Calculated properties

- intermetallic PtCu7 in Fm-3m, no. 225: the Boltzmann equation for a metal (r²SCAN, scaled by Ziman's formula, with PBEsol's spin-orbit correction) ρph(77 K) from Ziman's formula (r2SCAN, with any SOC correction) 0.56 μΩ·cm
- arsenopyrite-type AsFeTe: r2SCAN formation energy -0.12 eV per atom
- wurtz-kesterite Cu2S4SnZn: r2SCAN lattice thermal conductivity κa at 300 K from r2SCAN BTE calculations 9.08 W/(m K), r2SCAN lattice thermal conductivity κL in the b direction at 300 K from the phonon Boltzmann equation 8.32 W/(m K), lattice thermal conductivity κL in the c direction at 300 K from the phonon BTE with the r2SCAN functional 8.61 W/(m K), cutoff MFP giving half of the total lattice thermal conductivity at 300 K by the BTE with the r2SCAN meta-GGA 197.2 nm, isotopically pure average lattice thermal conductivity at 300 K (r2SCAN, BTE) 8.58 W/(m K), four-phonon contribution to the total scattering rate of heat-carrying phonons at 300 K (BTE, r2SCAN) 15.9 %; vs measured: Cu2S4SnZn (I-4): thermal conductivity 4.72 W/(m K) (300 K)
- STe3Tl6 in C2/m, no. 12: r²SCAN+rVV10 bulk modulus B 26 GPa
- intermetallic Mg5Tl3 in Cmmm, no. 65: r2SCAN formation energy -0.04 eV per atom
- As2CuGa3Te2 in P-4m2, no. 115: HSE06 a-axis lattice thermal conductivity at 300 K (BTE, HSE06) 13.65 W/(m K), lattice thermal conductivity κb at 300 K from HSE06 BTE calculations 13.65 W/(m K), HSE06 lattice thermal conductivity κ_lat in the c direction at 300 K from the phonon Boltzmann equation 7.31 W/(m K), phonon mean free path at 50% cumulative lattice thermal conductivity at 300 K (BTE, HSE06) 86.9 nm, mean phonon thermal conductivity κph at 300 K for isotopically pure material (Boltzmann transport, HSE06) 11.83 W/(m K), 4ph share of the total scattering rate of heat-carrying phonons at 300 K (HSE06 phonon BTE) 13.1 %
- O4Y2 in C2/m, no. 12: HSE06 largest principal value of the lattice thermal conductivity tensor at 300 K (HSE06, phonon BTE) 17.86 W/(m K), HSE06 isotope effect P = κ_pure/κ_nat − 1 on the lattice thermal conductivity at 300 K 0 %
- LiYCu2Ge2 (lithium yttrium copper germanide) in P-3m1, no. 164: anisotropic Eliashberg theory in r²SCAN anisotropic Migdal–Eliashberg critical temperature Tc (r²SCAN, SOC-corrected where applicable) 0.3 K